Simulation summary

Compound, Space group, Case, Functional, Remark, Result
WPt2Ni intermetallic, I4/mmm, -, GGA-PBEsol, -, density of states within about 0.2 eV of the Fermi level 0.688 states/eV per atom; mean Fermi velocity 3.489 10⁵ m/s; shear modulus (Hill average) 129.4 GPa; Young's modulus (Hill average) 340.5 GPa; elastic constant C11 403.4 GPa; elastic constant C12 266.3 GPa
barium copper arsenide BaCu4As2, R-3m, "(10-10)-oriented surface, 4.8 Å thick film", GGA-PBEsol, -, density of states within about 0.2 eV of the Fermi level 0.607 states/eV per atom
La5Ag4Cu intermetallic, P4/mmm, "(101)-oriented surface, 10.8 Å thick film", HSE, -, density of states within about 0.2 eV of the Fermi level 0.577 states/eV per atom
ordered In0.25Ga0.75, -, "thin film exposing the (100) face, approximately 8 Å in thickness, {110}-oriented in the parent tetragonal frame, tin in place of the outermost gallium", AM05, -, density of states within about 0.2 eV of the Fermi level 0.467 states/eV per atom
AgIn4 intermetallic, I4/mmm, -, SCAN+rVV10, doubtful, density of states within about 0.2 eV of the Fermi level 0.360 states/eV per atom
Pt5NiGeSi2, Amm2, -, r²SCAN, -, density of states within about 0.2 eV of the Fermi level 0.220 states/eV per atom
TaV5W6 intermetallic, Immm, "(001)-oriented surface, 19.6 Å thick film", GGA-PBEsol, -, density of states within about 0.2 eV of the Fermi level 0.843 states/eV per atom
MoIr2Co intermetallic, I4/mmm, "(100)-oriented surface, 7.6 Å thick film", r²SCAN, -, density of states within about 0.2 eV of the Fermi level 0.903 states/eV per atom; spin polarisation near the Fermi level 0.85 %; largest spin moment on one atom 2.064 μB
bismuth cuprate, I4/mmm, -, r2SCAN+SOC, -, density of states within about 0.2 eV of the Fermi level 0.125 states/eV per atom
RhCoP, P4/nmm, "(100) surface, 14.0 Å film", r2SCAN+rVV10, -, density of states within about 0.2 eV of the Fermi level 0.835 states/eV per atom
LaScSe2, R-3m, "(11-20) surface, 15.9 Å film", HSE, -, density of states within about 0.2 eV of the Fermi level 0.523 states/eV per atom
strontium gold germanide Sr3Au2Ge2, -, "thin film exposing the (001) face, ~14 Å thick, indexed on the ordered crystal's axes, outermost Sr replaced by Na", r²SCAN, -, density of states within about 0.2 eV of the Fermi level 0.570 states/eV per atom
PuIn intermetallic, P4/mmm, -, HSE, -, density of states within about 0.2 eV of the Fermi level 0.602 states/eV per atom; spin polarisation near the Fermi level 49.29 %; largest spin moment on one atom 5.252 μB
calcium lanthanum nitride CaLa4N4, I4/m, -, v2-sregTM, -, density of states within about 0.2 eV of the Fermi level 0.563 states/eV per atom
YbSn3, Pm-3m, "(111) surface, 10.7 Å film", r²SCAN, -, density of states within about 0.2 eV of the Fermi level 0.378 states/eV per atom
aluminium, -, "thin film exposing the (10-11) face, about 11 Å thick, with cobalt in place of the outermost aluminum", optB86b-vdW, -, density of states within about 0.2 eV of the Fermi level 0.483 states/eV per atom